When a Ga dopant on a Pd site (site 1 of 4) in Pd₂₀Te₇ (No. 148) (substituted fraction x = 1/20) is calculated with GGA-PBEsol, the density of states N(E) averaged over approximately E_F ± 0.4 eV is 0.427 states/eV per atom. When Si substituting for Pd in kotulskite (PdTe) (P63/mmc) (1 in 16) is calculated with r2SCAN meta-GGA, the density of states N(E) averaged over approximately E_F ± 0.4 eV is 0.526 states/eV per atom.